First-principles data

When TiCu4 (space group I4/m) is calculated with PET-OMAD-S (machine-learned potential), the elastic modulus C44 is 86.11 GPa, the VRH Poisson's ratio is 0.328, the aggregate compressional wave velocity VP is 5.100 km/s, the shear sound speed (polycrystalline) is 2.580 km/s and the elastic-constant Debye temperature TD is 374.6 K.

We ran PET-OMat-S (machine-learned potential) on ordered Cd0.2Zn0.8S0.6Se0.4 (space group I-4m2) and found that its elastic modulus C44 is 35.16 GPa, its VRH Poisson's ratio is 0.308, its aggregate compressional wave velocity VP is 4.556 km/s, its shear sound speed (polycrystalline) is 2.398 km/s and its elastic-constant Debye temperature TD is 282.3 K.

We ran PET-MAD-S 1.6 (machine-learned potential) on Ti2Ta (space group P6/mmm) and found that its elastic modulus C44 is 18.43 GPa, its VRH Poisson's ratio is 0.373, its aggregate compressional wave velocity VP is 4.362 km/s, its shear sound speed (polycrystalline) is 1.962 km/s and its elastic-constant Debye temperature TD is 254.5 K.

We ran PET-OMAD-S (machine-learned potential) on Mg2Sc2Zr (space group I4/mmm) and found that its elastic modulus C44 is 42.50 GPa, its VRH Poisson's ratio is 0.272, its aggregate compressional wave velocity VP is 4.886 km/s, its shear sound speed (polycrystalline) is 2.733 km/s and its elastic-constant Debye temperature TD is 319.6 K.

We ran DFT (PBEsol) on MgZrN2 (space group R-3m) and found that its elastic modulus C44 is 98.60 GPa, its VRH Poisson's ratio is 0.217, its aggregate compressional wave velocity VP is 8.310 km/s, its shear sound speed (polycrystalline) is 4.996 km/s and its elastic-constant Debye temperature TD is 732.9 K.

When ordered W0.5Mo0.5Pd2 (space group P4/mmm) is calculated with PET-OMat-S (machine-learned potential), the elastic modulus C44 is 102.2 GPa, the VRH Poisson's ratio is 0.313, the aggregate compressional wave velocity VP is 4.879 km/s, the shear sound speed (polycrystalline) is 2.547 km/s and the elastic-constant Debye temperature TD is 341.7 K.

Experimentally, ZrSiO4 (metamict zircon) has a transverse speed of sound of 4.086 km/s (298 K, metamict, Hill average of single-crystal constants, ultrasonic pulse). Experimentally, ZrSiO4 (phase not stated) has a Poisson's ratio of 0.25 (298 K). Experimentally, ZrSiO4 (zircon, I41/amd) has a Debye temperature of 725 K (derived from elastic constants). Experimentally, ZrSiO4 (zircon, metamict) has a longitudinal speed of sound of 8.308 km/s (single crystal, 298 K, metamict (radiation-damaged), Hill average from single-crystal elastic constants, ultrasonic pulse). When reidite (ZrSiO4) (space group I41/a) is calculated with N12, the elastic modulus C44 is 95.20 GPa, the VRH Poisson's ratio is 0.301, the aggregate compressional wave velocity VP is 8.673 km/s, the shear sound speed (polycrystalline) is 4.626 km/s and the elastic-constant Debye temperature TD is 723.6 K.

We ran MACE-MPA-0 (machine-learned potential) on Pt6In8Si (space group R-3) and found that its elastic modulus C44 is 38.39 GPa, its VRH Poisson's ratio is 0.350, its aggregate compressional wave velocity VP is 3.566 km/s, its shear sound speed (polycrystalline) is 1.711 km/s and its elastic-constant Debye temperature TD is 211.0 K.